PBEsol on rescaled r2SCAN geometries predicts that a free-standing 1.17 nm thick (110) film of Nb (Im-3m) (5 atomic layers, with 6.4 O atoms/nm² adsorbed in an ordered layer on the top face, 300 K, current along [1-1-1]) (remark: not checked against measurements) has a width-normalized ballistic conductance at ΔE_F = -0.2 eV of 16.6 G₀/nm, a width-normalized ballistic conductance at ΔE_F = -0.1 eV of 16.6 G₀/nm, a width-normalized ballistic conductance at ΔE_F = +0.1 eV of 15.2 G₀/nm and a width-normalized ballistic conductance at ΔE_F = +0.2 eV of 15.4 G₀/nm.